{"compound": "Ag2Ti4O9", "space_group": "C2/m", "system": "Ti on Ag's site, site 4i at 0.02 0 0.38", "method": "r2SCAN with HSE06 band edges", "remark": "further charges may be stable", "(3+/2+) level relative to the valence band maximum [eV]": 1.67, "(3+/2+) level's depth below the conduction band minimum [eV]": 1.51, "(2+/0) level relative to the valence band maximum [eV]": 2.69, "(2+/0) level's depth below the conduction band minimum [eV]": 0.49}
{"compound": "InP (indium monophosphide)", "system": "vacancy-Si pair (V_In–Si_In)", "method": "HSE06", "remark": "Si_In–v_In can rearrange into a lower defect", "net spin moment at charge -1 [Bohr magnetons]": 1, "net spin moment at charge -2 [Bohr magnetons]": 0}
{"compound": "beta-Ga2O3", "space_group": "C2/m", "system": "C on O's site next to interstitial Li", "method": "HSE06", "remark": "shallow levels aren't counted", "lowest stable q [e]": -1}
{"compound": "GaVO₄ (gallium orthovanadate)", "space_group": "C2/m", "system": "Ga vacancy, growth conditions most conducive to defect formation", "method": "r2SCAN with HSE06 band edges", "remark": "further charges may be stable", "formation energy at the VBM for charge state +3 [eV]": 1.76, "formation energy at the VBM for charge state +2 [eV]": 2.41, "formation energy at the VBM for charge state +1 [eV]": 3.36, "formation energy at the VBM for charge state 0 [eV]": 4.98, "formation energy at the VBM for charge state -1 [eV]": 6.71, "formation energy at the VBM for charge state -3 [eV]": 9.40}